Calculated properties

cadmium chloride (CdCl2) in Pnnm, orthorhombic, (001) slab, 9.7 Å film
functional: DFT-r2SCAN
mean distance to the nearest neighbour: 2.552 Å
distance between the film's outermost nuclei: 8.126 Å
shortest distance between two atoms: 2.482 Å

ZrNiSi2 in Pmn21, (100) surface, 3.8 Å film
functional: DFT-PBEsol
remark: doubtful
density of states within about 0.2 eV of the Fermi level: 0.426 states/eV per atom

SnGeO4 in P-421m
functional: PBE0@PBE
calculated smallest direct gap: 3.521 eV

InGaSe2 in R3m, sheet, 3 layers
functional: PBE+D3(BJ)
remark: doubtful
electron affinity: 4.85 eV

Sn2S3Se in Imm2, orthorhombic, S_{Se}^0, 24-atom cell, from the pure elements
functional: DFT-PBEsol
formation energy: -0.17 eV

Hf2Zr3S10 in C2/m, monoclinic, freestanding sheet, 1 layer
functional: r²SCAN+D3(BJ)
cleavage energy: 0.33 J/m2

rutile VO2 in P42/mnm, (100) surface, 11.3 Å film
functional: DFT-PBE
remark: doubtful: it includes the strain energy of another functional's geometry
surface energy: 0.47 J/m2

LuScGeSiO7 in P1, triclinic
functional: DFT-r2SCAN
formation energy: -3.15 eV/atom

ScAgP2S6 in P-31c, trigonal
functional: PBE+D3(BJ)
electron effective mass: 2.33 m_e

BaTe2S in P-421m, tetragonal
functional: DFT-PBEsol
shear modulus (Hill average): 13.97 GPa
Young's modulus (Hill average): 36.19 GPa
elastic constant C11: 37.97 GPa
elastic constant C12: 28.78 GPa
elastic constant C13: 21.49 GPa
elastic constant C33: 45.64 GPa

RuGe in Pm-3m, cubic
functional: AM05
longitudinal speed of sound in a polycrystal: 5.804 km/s
transverse speed of sound in a polycrystal: 2.849 km/s
elastic Debye temperature: 400.3 K

In4Sb3As in P-43m, neutral Sb vacancy, 32-atom cell, from the pure elements
functional: DFT-PBE
remark: doubtful: it includes the strain energy of another functional's geometry
formation energy: 1.55 eV

ferroelectric orthorhombic hafnium oxide, (010) slab, 10.1 Å film
functional: DFT-PBE
electron affinity: 3.48 eV
measured: HfO2 (phase not stated): electron affinity 2.7 eV

Pt2Mo-type VNi2 in Immm, (010) surface, 8.8 Å film
functional: DFT-r2SCAN
remark: doubtful: it includes the strain energy of another functional's geometry
surface energy: 3.18 J/m2

LaGa2 in P6/mmm, hexagonal, (11-20) slab, 10.7 Å film
functional: DFT-PBEsol
density of states within about 0.2 eV of the Fermi level: 0.877 states/eV per atom

HfSnS4 in Imma, orthorhombic, V_{S}^0 (next to 1 Hf and 2 Sn), 24-atom cell, from the pure elements
functional: DFT-r2SCAN
formation energy: 1.56 eV

CdBiO2Br in P21/m, monoclinic
functional: DFT-r2SCAN
remark: doubtful: it includes the strain energy of another functional's geometry
formation energy: -1.33 eV/atom

PbSiGe2 in P3m1, trigonal
functional: DFT-PBE
formation energy: 0.26 eV/atom

WMoN2 in P63/mmc, C substituting for N, 1 in 16
functional: DFT-r2SCAN
lattice constant a: 2.843 Å
lattice constant c: 11.49 Å
mean distance from the doped site to its 6 nearest neighbours: 2.165 Å
change in volume per atom: 0.197 %

TaNbP2 in Pmm2, S substituting for P (next to 2 Nb and 4 Ta), 25% S
functional: PW91
remark: doubtful: the average over energy may be far from the value at the Fermi level itself, and can even change the other way
density of states within about 0.4 eV of the Fermi level: 0.307 states/eV per atom

Ga3P3H2 in R3m, rhombohedral, freestanding sheet, 2 layers
functional: DFT (LDA)
remark: doubtful
ionization potential: 2.83 eV

GaAl4Sb5 in Imm2
functional: PBE+D3
remark: doubtful: it includes the strain energy of another functional's geometry
formation energy: -0.15 eV/atom

RbCuHfN2 in P-4m2, Zn substituting for Cu, 1 in 6
functional: DFT-PBE
lattice constant a: 3.803 Å
lattice constant c: 6.666 Å
mean distance from the doped site to its 4 nearest neighbours: 2.099 Å
change in volume per atom: 2.351 %

Ru3Ga in P63/mmc, (0001) surface, 8.7 Å film
functional: BLYP
remark: doubtful: it includes the strain energy of another functional's geometry
surface energy: 1.04 J/m2